Calculated properties

Crystal  Symmetry  System  Method  E_form (mid-gap Fermi level, growth conditions favoring the defect) [eV]
ZnGaAlTiN4  Pc  Ni on Ti's site  the study of a defect (r2SCAN, against HSE06's band edges)  3.34
rhombohedral Re6GaAs13  R3m  hydrogen interstitial  the study of a defect (r2SCAN, against HSE06's band edges)  1.47